First-principles data

## Sc3Ga(0001) (P63/mmc), 9.8 Å thick film
PET-OMat-S (machine-learned potential) results
surface energy γ: 1.15 J m⁻²

## V2Fe3Si (P63/mmc)
r2SCAN meta-GGA results
enthalpy of formation: -0.23 eV atom⁻¹

## Cd3ZnSTe3(11-20) (R3m), 6.6 Å thick film
DFT-LDA results
remark: doubtful: it includes the strain energy of another functional's geometry
surface energy γ: 0.41 J m⁻²

## HgC4N2H4Br2(100) (C2/m), 6.0 Å thick film
HSE12s results
calculated E_g: 3.04 eV

## CaYAuSn(110) (F-43m), 7.8 Å thick film
r²SCAN+SOC results
remark: doubtful
density of electronic states g(E) within roughly 0.2 eV on either side of the Fermi level: 0.338 states/eV per atom

## YNb2Ru3(110) (P4/mmm), 8.9 Å thick film
r²SCAN+SOC results
work function φ: 4.00 eV

## AgInSn2(110) (P4/mmm), 9.3 Å thick film
r²SCAN+SOC results
density of electronic states g(E) within roughly 0.2 eV on either side of the Fermi level: 0.424 states/eV per atom

## Rh4Ni(100) (I4/m), 8.8 Å thick film
r²SCAN+rVV10 results
surface energy γ: 3.24 J m⁻²